Calculated properties

GGA-PBEsol run on Ca2CoPtN (space group P4/mmm), neutral N vacancy, 30-atom cell finished: D(E) averaged from about 0.4 eV below to about 0.4 eV above E_F = 0.587 states/eV per atom, spin polarization P close to the Fermi level = -13.91 %, total spin moment m_s of the cell = 2.023 μ_B, largest local magnetic moment (spin contribution) = 1.119 μ_B